wolframite-type MnWO4
functional: DFT (r2SCAN)
formation energy: -2.3 eV/atom
measured: formation enthalpy -1305 kJ/mol (monoclinic, 298 K)

monoclinic K<sub>3</sub>GdF<sub>6</sub> in P2<sub>1</sub>/c, #14
functional: BLYP
NAC-corrected ω<sub>max</sub> at Γ: 430 1/cm